| formula | symmetry | experimental value | theory | result |
|---|---|---|---|---|
| CrFeNa$_{2}$S$_{4}$ | #10 | - | DFT (r2SCAN) | crystal density 3.24 g cm⁻³; decomposition energy ΔE$_{d}$ (compound minus competing phases) 44 meV/atom; atomization energy per atom 3.81 eV atom⁻¹ |
| MnGeTe$_{2}$ | #166 | - | DFT (PBE) | crystal density 6.20 g cm⁻³; decomposition energy ΔE$_{d}$ (compound minus competing phases) 98 meV/atom; atomization energy per atom 3.17 eV atom⁻¹; DOS at E$_{F}$ 0.03 per eV per atom |
| ZrGd$_{3}$As$_{4}$ | #221 | - | DFT (r2SCAN) | crystal density 7.48 g cm⁻³; decomposition energy ΔE$_{d}$ (compound minus competing phases) 46 meV/atom; atomization energy per atom 5.25 eV atom⁻¹; DOS at E$_{F}$ 0.23 per eV per atom |
| Fe$_{4}$O$_{10}$B$_{3}$ | #143 | - | r2SCAN+U | crystal density 3.48 g cm⁻³; decomposition energy ΔE$_{d}$ (compound minus competing phases) 42 meV/atom |
| 3C-SiC | - | density 3.21 g/cm³ (β (3C), 293 K), cohesive energy 6.34 eV per atom (β (cubic)) | r2SCAN+rVV10 | crystal density 3.23 g cm⁻³; atomization energy per atom 6.59 eV atom⁻¹ |
| As1 Bi1 Cl2 I4 | P-1 | - | r2SCAN+D4 | crystal density 4.73 g cm⁻³; decomposition energy ΔE$_{d}$ (compound minus competing phases) 36 meV/atom |
| CeSi$_{3}$ | #221 | - | DFT (r2SCAN) | crystal density 5.18 g cm⁻³; decomposition energy ΔE$_{d}$ (compound minus competing phases) 254 meV/atom; atomization energy per atom 4.75 eV atom⁻¹; DOS at E$_{F}$ 0.83 per eV per atom |
| PdVO$_{7}$S | #4 | - | r2SCAN+rVV10 | crystal density 3.54 g cm⁻³; decomposition energy ΔE$_{d}$ (compound minus competing phases) 75 meV/atom; atomization energy per atom 4.72 eV atom⁻¹ |